{"compound": "hexagonal hafnium niobium aluminum carbide HfNb2AlC2", "space_group": "P63/mmc", "method": "r2SCAN", "ΔEf [eV/atom]": -0.80}
{"compound": "monoclinic In4AlGa5As8Bi2", "space_group": "C2", "method": "optB88-vdW", "remark": "doubtful: it includes the strain energy of another functional's geometry", "ΔEf [eV/atom]": -0.19}